formula	symmetry	system	method	remark	result	experiment
HgGaAlS3Se	P1	-	HSE06	-	theoretical direct gap Eg,dir 2.580 eV	-
ZrSi2N4	R3m	lattice fixed to that of ZrGe2N4	r²SCAN	-	theoretical direct gap Eg,dir 2.198 eV	-
SrZrSO6	P312	+2.4% shear strain between [11-20] and [0001]	DD-r2SCANH	-	theoretical direct gap Eg,dir 5.448 eV	-
ferroelectric LiNbO3	R3c	+0.5% biaxial strain in the (0001) plane	optB88-vdW	-	theoretical direct gap Eg,dir 3.667 eV	unstrained LiNbO3 (R3c): smallest direct gap = 4.3 eV (single crystal, 298 K, direct transition)
MgZnSSe	P-4m2	biaxially strained by +3% in the (001) plane, cell otherwise fixed	HSE06	-	theoretical direct gap Eg,dir 2.990 eV	-
Rb2HgTe	Fm-3m	lattice fixed to that of K2HgTe	AM05+SOC	-	theoretical direct gap Eg,dir 1.738 eV	-
AlHBr	C2/m	lattice fixed to that of InHBr	DD-r2SCANH	-	theoretical direct gap Eg,dir 2.961 eV	-
CsYHgBr6	P312	at 3 GPa	evGW@r2SCAN	-	theoretical direct gap Eg,dir 4.526 eV	-
HgMg2S2Se	R3m	-	PBEsol	-	theoretical direct gap Eg,dir 0.678 eV	-
BeAg2PbSe4	I-4	-	HSE06	-	theoretical direct gap Eg,dir 0.734 eV; direction-averaged hole mass mh (harmonic mean) 0.385 m0	-
KSeO2F	P21/m	uniaxially strained by +0.8% along [100]	evGW0@r2SCAN	-	theoretical direct gap Eg,dir 7.583 eV	-
BaZrSi2O7	C2	-	PBE0	-	theoretical direct gap Eg,dir 7.051 eV	-
GeS2	I-42d	at 6 GPa	GW (G0W0@PBE)	-	theoretical direct gap Eg,dir 3.186 eV	-
ordered CaS0.75Se0.25	Pm-3m	-	HISS+SOC	-	theoretical direct gap Eg,dir 3.693 eV	-
RbLiMgO2	C2/m	-	HSE06	-	theoretical direct gap Eg,dir 4.987 eV	-
Ag2HgGeS3Te	Cm	biaxially strained by +3% in the (001) plane, cell otherwise fixed	evGW0@r2SCAN	doubtful	theoretical direct gap Eg,dir 0.633 eV	-